Calculated properties

Compound & Case & Functional & Remark & Isotropic ⁷³Ge hyperfine constant [MHz] & Anisotropic ⁷³Ge hyperfine coupling constant b (A∥ = a + 2b) [MHz] \\
\hline
diamond-cubic Ge & C–H defect pair (C$_{Ge}$–H$_{i}$), at the measured lattice, charge 0, spin 1/2, about C3v symmetry, nucleus: Ge with 4 Ge at 2.44 to 2.45 Å, 5.98 Å from the atom with the most spin, mean of 3 alike & DD-PBE0 on HSE06 geometries & the isotropic part lacks core polarization & -11.9 & -1.17 \\